compound & space group & theory & result & experiment \\
\hline
ZrSn2Se4 & Pbam & Boltzmann equation in r2SCAN+rVV10 & ratio of coherence conductivity κc to total lattice thermal conductivity κL at room temperature (BTE with the r2SCAN functional) 8.29 %; average frequency-normalised phonon linewidth at room temperature (Boltzmann transport, r2SCAN) 2.87 %; direction-averaged lattice thermal conductivity κL at room temperature from dispersion-corrected r2SCAN 1.2 W m-1 K-1 & - \\
In₆WO₁₂ & R3̄, no. 148 & Boltzmann equation in r2SCAN & ratio of coherence conductivity κc to total lattice thermal conductivity κL at room temperature (BTE with the r2SCAN functional) 20.00 %; highest-to-lowest directional ratio of lattice thermal conductivity κl at room temperature obtained by solving the BTE with r2SCAN force constants 1.30; lattice thermal conductivity along the least conductive direction at room temperature (BTE, r2SCAN) 3.10 W m-1 K-1; average frequency-normalised phonon linewidth at room temperature (Boltzmann transport, r2SCAN) 4.00 %; κl,avg at room temperature (r²SCAN) 3.41 W m-1 K-1 & - \\
AgZn₂AlS₄ & I4̄2m, no. 121 & Boltzmann equation in r2SCAN & ratio of coherence conductivity κc to total lattice thermal conductivity κL at room temperature (BTE with the r2SCAN functional) 2.32 %; highest-to-lowest directional ratio of lattice thermal conductivity κl at room temperature obtained by solving the BTE with r2SCAN force constants 1.31; lattice thermal conductivity along the least conductive direction at room temperature (BTE, r2SCAN) 3.56 W m-1 K-1; average frequency-normalised phonon linewidth at room temperature (Boltzmann transport, r2SCAN) 2.03 %; κl,avg at room temperature (r²SCAN) 4.3 W m-1 K-1 & - \\
BaTe3 & P-421m & Boltzmann equation in r2SCAN & ratio of coherence conductivity κc to total lattice thermal conductivity κL at room temperature (BTE with the r2SCAN functional) 13.30 %; highest-to-lowest directional ratio of lattice thermal conductivity κl at room temperature obtained by solving the BTE with r2SCAN force constants 1.17; lattice thermal conductivity along the least conductive direction at room temperature (BTE, r2SCAN) 0.59 W m-1 K-1; average frequency-normalised phonon linewidth at room temperature (Boltzmann transport, r2SCAN) 3.67 %; average κL at room temperature (BTE, r2SCAN) 0.62 W m-1 K-1; mean phonon thermal conductivity κph at room temperature and 20 nm grain size calculated with the r2SCAN functional 0.418 W m-1 K-1 & - \\
chalcopyrite BeSnAs2 & I-42d & Boltzmann equation in r2SCAN+rVV10 & ratio of coherence conductivity κc to total lattice thermal conductivity κL at room temperature (BTE with the r2SCAN functional) 0.46 %; highest-to-lowest directional ratio of lattice thermal conductivity κl at room temperature obtained by solving the BTE with r2SCAN force constants 1.14; lattice thermal conductivity along the least conductive direction at room temperature (BTE, r2SCAN) 23.02 W m-1 K-1; average frequency-normalised phonon linewidth at room temperature (Boltzmann transport, r2SCAN) 0.28 %; average κL at room temperature (BTE, r2SCAN) 25.23 W m-1 K-1 & - \\
Ga₂Si₂O₇ & P2₁/c, no. 14 & Boltzmann equation in r2SCAN & ratio of coherence conductivity κc to total lattice thermal conductivity κL at room temperature (BTE with the r2SCAN functional) 3.65 %; highest-to-lowest directional ratio of lattice thermal conductivity κl at room temperature obtained by solving the BTE with r2SCAN force constants 1.32; lattice thermal conductivity along the least conductive direction at room temperature (BTE, r2SCAN) 8.71 W m-1 K-1; average frequency-normalised phonon linewidth at room temperature (Boltzmann transport, r2SCAN) 1.48 %; average κL at room temperature (BTE, r2SCAN) 10.25 W m-1 K-1; mean phonon thermal conductivity κph at room temperature and 20 nm grain size calculated with the r2SCAN functional 3.32 W m-1 K-1 & - \\
gallium(III) antimonide & - & Boltzmann equation in r2SCAN+rVV10 & ratio of coherence conductivity κc to total lattice thermal conductivity κL at room temperature (BTE with the r2SCAN functional) 0.43 %; highest-to-lowest directional ratio of lattice thermal conductivity κl at room temperature obtained by solving the BTE with r2SCAN force constants 1.00; lattice thermal conductivity along the least conductive direction at room temperature (BTE, r2SCAN) 37.70 W m-1 K-1; average frequency-normalised phonon linewidth at room temperature (Boltzmann transport, r2SCAN) 0.48 %; direction-averaged lattice thermal conductivity κL at room temperature from dispersion-corrected r2SCAN 37.7 W m-1 K-1 & thermal conductivity 0.33 W/(cm K) (cubic, 300 K) \\
YCu₂ScTe₄ & P2/m, no. 10 & Boltzmann equation in r2SCAN & ratio of coherence conductivity κc to total lattice thermal conductivity κL at room temperature (BTE with the r2SCAN functional) 10.34 %; highest-to-lowest directional ratio of lattice thermal conductivity κl at room temperature obtained by solving the BTE with r2SCAN force constants 1.75; lattice thermal conductivity along the least conductive direction at room temperature (BTE, r2SCAN) 1.33 W m-1 K-1; average frequency-normalised phonon linewidth at room temperature (Boltzmann transport, r2SCAN) 4.35 %; κl,avg at room temperature (r²SCAN) 1.76 W m-1 K-1 & - \\
Ca₂Sn₃O₈ & C2/m, no. 12 & Boltzmann equation in r2SCAN & ratio of coherence conductivity κc to total lattice thermal conductivity κL at room temperature (BTE with the r2SCAN functional) 2.56 %; highest-to-lowest directional ratio of lattice thermal conductivity κl at room temperature obtained by solving the BTE with r2SCAN force constants 1.75; lattice thermal conductivity along the least conductive direction at room temperature (BTE, r2SCAN) 7.33 W m-1 K-1; average frequency-normalised phonon linewidth at room temperature (Boltzmann transport, r2SCAN) 1.28 %; κl,avg at room temperature (r²SCAN) 10.52 W m-1 K-1 & - \\
Hf₂N₂S & Immm, no. 71 & Boltzmann equation in r2SCAN+rVV10 & ratio of coherence conductivity κc to total lattice thermal conductivity κL at room temperature (BTE with the r2SCAN functional) 0.76 %; highest-to-lowest directional ratio of lattice thermal conductivity κl at room temperature obtained by solving the BTE with r2SCAN force constants 2.39; lattice thermal conductivity along the least conductive direction at room temperature (BTE, r2SCAN) 8.11 W m-1 K-1; average frequency-normalised phonon linewidth at room temperature (Boltzmann transport, r2SCAN) 1.53 %; average κL at room temperature (BTE, r2SCAN) 15.12 W m-1 K-1 & - \\
CuInSeS & I2₁2₁2₁, no. 24 & Boltzmann equation in r2SCAN & ratio of coherence conductivity κc to total lattice thermal conductivity κL at room temperature (BTE with the r2SCAN functional) 1.69 %; highest-to-lowest directional ratio of lattice thermal conductivity κl at room temperature obtained by solving the BTE with r2SCAN force constants 1.06; lattice thermal conductivity along the least conductive direction at room temperature (BTE, r2SCAN) 6.12 W m-1 K-1; average frequency-normalised phonon linewidth at room temperature (Boltzmann transport, r2SCAN) 2.88 %; average κL at room temperature (BTE, r2SCAN) 6.32 W m-1 K-1 & - \\
ZnBe₃Te₄ & P4̄3m, no. 215 & Boltzmann equation in r2SCAN & ratio of coherence conductivity κc to total lattice thermal conductivity κL at room temperature (BTE with the r2SCAN functional) 0.72 %; highest-to-lowest directional ratio of lattice thermal conductivity κl at room temperature obtained by solving the BTE with r2SCAN force constants 1.00; lattice thermal conductivity along the least conductive direction at room temperature (BTE, r2SCAN) 24.18 W m-1 K-1; average frequency-normalised phonon linewidth at room temperature (Boltzmann transport, r2SCAN) 0.46 %; κl,avg at room temperature (r²SCAN) 24.2 W m-1 K-1 & - \\
zinc-blende GeSi & F4̄3m, no. 216 & Boltzmann equation in r2SCAN & ratio of coherence conductivity κc to total lattice thermal conductivity κL at room temperature (BTE with the r2SCAN functional) 0.00 %; highest-to-lowest directional ratio of lattice thermal conductivity κl at room temperature obtained by solving the BTE with r2SCAN force constants 1.00; lattice thermal conductivity along the least conductive direction at room temperature (BTE, r2SCAN) 135.14 W m-1 K-1; average frequency-normalised phonon linewidth at room temperature (Boltzmann transport, r2SCAN) 0.20 %; κl,avg at room temperature (r²SCAN) 135.14 W m-1 K-1 & - \\
chalcopyrite AgInS2 & I-42d & Boltzmann equation in r2SCAN & ratio of coherence conductivity κc to total lattice thermal conductivity κL at room temperature (BTE with the r2SCAN functional) 10.76 %; lattice thermal conductivity anisotropy κ_max/κ_min at room temperature (r2SCAN) 1.07; κ_lat along the lowest-conductivity axis (T = 300 K, r²SCAN) 0.94 W m-1 K-1; mean phonon Γ/ω (r2SCAN, 300 K) 3.1 %; average κL at room temperature (BTE, r2SCAN) 0.96 W m-1 K-1 & - \\
YCuTe₂ & P2/m, no. 10 & Boltzmann equation in r2SCAN+rVV10 & ratio of coherence conductivity κc to total lattice thermal conductivity κL at room temperature (BTE with the r2SCAN functional) 7.87 %; highest-to-lowest directional ratio of lattice thermal conductivity κl at room temperature obtained by solving the BTE with r2SCAN force constants 2.03; lattice thermal conductivity along the least conductive direction at room temperature (BTE, r2SCAN) 1.41 W m-1 K-1; average frequency-normalised phonon linewidth at room temperature (Boltzmann transport, r2SCAN) 3.12 %; average κL at room temperature (BTE, r2SCAN) 2.10 W m-1 K-1 & - \\
AgMg₂GaSe₄ & I4̄2m, no. 121 & Boltzmann equation in r2SCAN+rVV10 & ratio of coherence conductivity κc to total lattice thermal conductivity κL at room temperature (BTE with the r2SCAN functional) 4.04 %; highest-to-lowest directional ratio of lattice thermal conductivity κl at room temperature obtained by solving the BTE with r2SCAN force constants 1.07; lattice thermal conductivity along the least conductive direction at room temperature (BTE, r2SCAN) 2.27 W m-1 K-1; average frequency-normalised phonon linewidth at room temperature (Boltzmann transport, r2SCAN) 1.98 %; average κL at room temperature (BTE, r2SCAN) 2.38 W m-1 K-1 & - \\
Na₂ZnGeO₄ & Pc, no. 7 & Boltzmann equation in r2SCAN & ratio of coherence conductivity κc to total lattice thermal conductivity κL at room temperature (BTE with the r2SCAN functional) 5.58 %; highest-to-lowest directional ratio of lattice thermal conductivity κl at room temperature obtained by solving the BTE with r2SCAN force constants 1.48; lattice thermal conductivity along the least conductive direction at room temperature (BTE, r2SCAN) 5.18 W m-1 K-1; average frequency-normalised phonon linewidth at room temperature (Boltzmann transport, r2SCAN) 2.24 %; average κL at room temperature (BTE, r2SCAN) 6.45 W m-1 K-1; mean phonon thermal conductivity κph at room temperature and 20 nm grain size calculated with the r2SCAN functional 2.57 W m-1 K-1 & - \\
RuSn & P2₁3, no. 198 & Boltzmann equation in r2SCAN & ratio of coherence conductivity κc to total lattice thermal conductivity κL at room temperature (BTE with the r2SCAN functional) 2.58 %; highest-to-lowest directional ratio of lattice thermal conductivity κl at room temperature obtained by solving the BTE with r2SCAN force constants 1.00; lattice thermal conductivity along the least conductive direction at room temperature (BTE, r2SCAN) 5.02 W m-1 K-1; average frequency-normalised phonon linewidth at room temperature (Boltzmann transport, r2SCAN) 1.00 %; κl,avg at room temperature (r²SCAN) 5.02 W m-1 K-1 & - \\
Tl2O3 & R-3c & Boltzmann equation in r2SCAN & ratio of coherence conductivity κc to total lattice thermal conductivity κL at room temperature (BTE with the r2SCAN functional) 5.70 %; average frequency-normalised phonon linewidth at room temperature (Boltzmann transport, r2SCAN) 3.53 % & - \\
CaZrGeO₅ & P1̄, no. 2 & Boltzmann equation in r2SCAN & ratio of coherence conductivity κc to total lattice thermal conductivity κL at room temperature (BTE with the r2SCAN functional) 20.48 %; highest-to-lowest directional ratio of lattice thermal conductivity κl at room temperature obtained by solving the BTE with r2SCAN force constants 1.35; lattice thermal conductivity along the least conductive direction at room temperature (BTE, r2SCAN) 2.32 W m-1 K-1; average frequency-normalised phonon linewidth at room temperature (Boltzmann transport, r2SCAN) 3.52 %; κl,avg at room temperature (r²SCAN) 2.78 W m-1 K-1 & - \\
Ba₂Bi₂Te₅ & P3̄m1, no. 164 & Boltzmann equation in r2SCAN+rVV10 & ratio of coherence conductivity κc to total lattice thermal conductivity κL at room temperature (BTE with the r2SCAN functional) 12.98 %; highest-to-lowest directional ratio of lattice thermal conductivity κl at room temperature obtained by solving the BTE with r2SCAN force constants 2.04; lattice thermal conductivity along the least conductive direction at room temperature (dispersion-corrected r2SCAN) 0.79 W m-1 K-1; average frequency-normalised phonon broadening at room temperature from r2SCAN including dispersion interactions 2.4 %; average κL at room temperature (BTE, r2SCAN) 1.35 W m-1 K-1 & - \\
Mg₄TeS₃ & R3m, no. 160 & Boltzmann equation in r2SCAN+rVV10 & ratio of coherence conductivity κc to total lattice thermal conductivity κL at room temperature (BTE with the r2SCAN functional) 1.45 %; highest-to-lowest directional ratio of lattice thermal conductivity κl at room temperature obtained by solving the BTE with r2SCAN force constants 2.86; lattice thermal conductivity along the least conductive direction at room temperature (dispersion-corrected r2SCAN) 5.23 W m-1 K-1; average frequency-normalised phonon linewidth at room temperature (Boltzmann transport, r2SCAN) 0.78 %; average κL at room temperature (BTE, r2SCAN) 11.72 W m-1 K-1 & - \\
Sc₆MoO₁₂ & R3̄, no. 148 & Boltzmann equation in r2SCAN & ratio of coherence conductivity κc to total lattice thermal conductivity κL at room temperature (BTE with the r2SCAN functional) 18.37 %; highest-to-lowest directional ratio of lattice thermal conductivity κl at room temperature obtained by solving the BTE with r2SCAN force constants 1.40; lattice thermal conductivity along the least conductive direction at room temperature (BTE, r2SCAN) 4.43 W m-1 K-1; average frequency-normalised phonon linewidth at room temperature (Boltzmann transport, r2SCAN) 3.35 %; average κL at room temperature (BTE, r2SCAN) 5.01 W m-1 K-1; mean phonon thermal conductivity κph at room temperature and 20 nm grain size calculated with the r2SCAN functional 2.7 W m-1 K-1 & - \\
Ba₂Sc₂O₅ & Pbam, no. 55 & Boltzmann equation in r2SCAN & ratio of coherence conductivity κc to total lattice thermal conductivity κL at room temperature (BTE with the r2SCAN functional) 10.80 %; highest-to-lowest directional ratio of lattice thermal conductivity κl at room temperature obtained by solving the BTE with r2SCAN force constants 1.24; lattice thermal conductivity along the least conductive direction at room temperature (BTE, r2SCAN) 3.85 W m-1 K-1; mean phonon Γ/ω (r2SCAN, 300 K) 2.5 %; average κL at room temperature (BTE, r2SCAN) 4.19 W m-1 K-1 & - \\
wolframite-type scandium orthotantalate & P2/c, no. 13 & Boltzmann equation in r2SCAN & ratio of coherence conductivity κc to total lattice thermal conductivity κL at room temperature (BTE with the r2SCAN functional) 4.09 %; highest-to-lowest directional ratio of lattice thermal conductivity κl at room temperature obtained by solving the BTE with r2SCAN force constants 1.76; lattice thermal conductivity along the least conductive direction at room temperature (BTE, r2SCAN) 6.75 W m-1 K-1; average frequency-normalised phonon linewidth at room temperature (Boltzmann transport, r2SCAN) 1.58 %; average κL at room temperature (BTE, r2SCAN) 9.44 W m-1 K-1; mean phonon thermal conductivity κph at room temperature and 20 nm grain size calculated with the r2SCAN functional 4.03 W m-1 K-1 & - \\
SrMg₂N₂ & P3̄m1, no. 164 & Boltzmann equation in r2SCAN & ratio of coherence conductivity κc to total lattice thermal conductivity κL at room temperature (BTE with the r2SCAN functional) 2.00 %; highest-to-lowest directional ratio of lattice thermal conductivity κl at room temperature obtained by solving the BTE with r2SCAN force constants 1.51; κ_lat along the lowest-conductivity axis (T = 300 K, r²SCAN) 7.96 W m-1 K-1; average frequency-normalised phonon linewidth at room temperature (Boltzmann transport, r2SCAN) 1.60 %; average κL at room temperature (BTE, r2SCAN) 10.69 W m-1 K-1 & - \\
GaAlSb₂ & R3m, no. 160 & Boltzmann equation in r2SCAN+rVV10 & ratio of coherence conductivity κc to total lattice thermal conductivity κL at room temperature (BTE with the r2SCAN functional) 0.13 %; highest-to-lowest directional ratio of lattice thermal conductivity κl at room temperature obtained by solving the BTE with r2SCAN force constants 1.08; lattice thermal conductivity along the least conductive direction at room temperature (BTE, r2SCAN) 38.12 W m-1 K-1; average frequency-normalised phonon linewidth at room temperature (Boltzmann transport, r2SCAN) 0.39 %; direction-averaged lattice thermal conductivity κL at room temperature from dispersion-corrected r2SCAN 40.2 W m-1 K-1 & - \\
Hg2ZnS3 & Cmc21 & Boltzmann equation in r2SCAN+rVV10 & ratio of coherence conductivity κc to total lattice thermal conductivity κL at room temperature (BTE with the r2SCAN functional) 17.66 %; highest-to-lowest directional ratio of lattice thermal conductivity κl at room temperature obtained by solving the BTE with r2SCAN force constants 1.57; lattice thermal conductivity along the least conductive direction at room temperature (dispersion-corrected r2SCAN) 0.561 W m-1 K-1; average frequency-normalised phonon linewidth at room temperature (Boltzmann transport, r2SCAN) 5.04 %; average κL at room temperature (BTE, r2SCAN) 0.68 W m-1 K-1 & - \\
Hf3N4 & Fd-3m & Boltzmann equation in r2SCAN & ratio of coherence conductivity κc to total lattice thermal conductivity κL at room temperature (BTE with the r2SCAN functional) 4.36 %; highest-to-lowest directional ratio of lattice thermal conductivity κl at room temperature obtained by solving the BTE with r2SCAN force constants 1.00; lattice thermal conductivity along the least conductive direction at room temperature (BTE, r2SCAN) 12.19 W m-1 K-1; average frequency-normalised phonon linewidth at room temperature (Boltzmann transport, r2SCAN) 1.84 %; κl,avg at room temperature (r²SCAN) 12.2 W m-1 K-1 & - \\
Cu₂Al₂TeS₃ & C2, no. 5 & Boltzmann equation in r2SCAN & ratio of coherence conductivity κc to total lattice thermal conductivity κL at room temperature (BTE with the r2SCAN functional) 2.06 %; highest-to-lowest directional ratio of lattice thermal conductivity κl at room temperature obtained by solving the BTE with r2SCAN force constants 1.26; lattice thermal conductivity along the least conductive direction at room temperature (BTE, r2SCAN) 5.03 W m-1 K-1; average frequency-normalised phonon linewidth at room temperature (Boltzmann transport, r2SCAN) 3.22 %; κl,avg at room temperature (r²SCAN) 5.76 W m-1 K-1 & - \\
ZrGeTe3 & Pnma & Boltzmann equation in r2SCAN+rVV10 & ratio of coherence conductivity κc to total lattice thermal conductivity κL at room temperature (BTE with the r2SCAN functional) 5.12 %; highest-to-lowest directional ratio of lattice thermal conductivity κl at room temperature obtained by solving the BTE with r2SCAN force constants 8.00; lattice thermal conductivity along the least conductive direction at room temperature (BTE, r2SCAN) 0.47 W m-1 K-1; average frequency-normalised phonon linewidth at room temperature (Boltzmann transport, r2SCAN) 2.12 %; average κL at room temperature (BTE, r2SCAN) 1.60 W m-1 K-1; mean phonon thermal conductivity κph at room temperature and 50 nm grain size calculated using r2SCAN with van der Waals corrections 1.1 W m-1 K-1 & - \\
ScGaS₃ & Cmc2₁, no. 36 & Boltzmann equation in r2SCAN+rVV10 & ratio of coherence conductivity κc to total lattice thermal conductivity κL at room temperature (BTE with the r2SCAN functional) 1.66 %; highest-to-lowest directional ratio of lattice thermal conductivity κl at room temperature obtained by solving the BTE with r2SCAN force constants 8.68; lattice thermal conductivity along the least conductive direction at room temperature (BTE, r2SCAN) 1.54 W m-1 K-1; average frequency-normalised phonon linewidth at room temperature (Boltzmann transport, r2SCAN) 1.53 %; average κL at room temperature (BTE, r2SCAN) 7.95 W m-1 K-1 & - \\